With r2SCAN+rVV10, we obtain for hexagonal AgZnBSe3 (P63/m) a formation energy from the elements of -0.2 eV atom⁻¹.
Calculations on orthorhombic Li2BaFeAlAs3 (Pmmn) with r2SCAN meta-GGA yield a formation energy from the elements of -0.8 eV atom⁻¹.
Calculations on triclinic CuCrTiO4 (P-1) with r2SCAN+U yield a formation energy from the elements of -2.4 eV atom⁻¹.
With r2SCAN+rVV10, we obtain for tetragonal Ti3Te2 (I4/mmm) a formation energy from the elements of -0.6 eV atom⁻¹.
With HSE06+D3, we obtain for rhombohedral arsenic trioxide (As2O3) (R3m) a formation energy from the elements of -1.1 eV atom⁻¹. Experimentally, As2O3 (phase not stated) has a formation enthalpy of -157 kcal/mol (298 K).
With r2SCAN meta-GGA, we obtain for Th2Mn3Co (P63/mmc) a formation energy from the elements of 0.0 eV atom⁻¹.
With r2SCAN+D4, we obtain for monoclinic TeS4O14 (P21/c) a formation energy from the elements of -1.2 eV atom⁻¹.
Calculations on monoclinic ZrCo3Ge3 (C2/m) with r2SCAN meta-GGA yield a formation energy from the elements of -0.3 eV atom⁻¹.
With r2SCAN meta-GGA, we obtain for orthorhombic calcium iodide (CaI2) (Pbcn) a formation energy from the elements of -1.8 eV atom⁻¹. Experimentally, CaI2 (P-3m1) has a formation enthalpy of -533.5 kJ/mol (single crystal, 298 K).
With r2SCAN meta-GGA, we obtain for monoclinic CaPt3P2F2 (C2/m) (ISPIN = 1) a formation energy from the elements of -1.8 eV atom⁻¹.
Calculations on tetragonal Zn4PF5 (P-4m2) with r2SCAN+rVV10 yield a formation energy from the elements of -2.0 eV atom⁻¹.
Calculations on orthorhombic Zn4SnO5 (Pca21) with r2SCAN+rVV10 yield a formation energy from the elements of -1.6 eV atom⁻¹.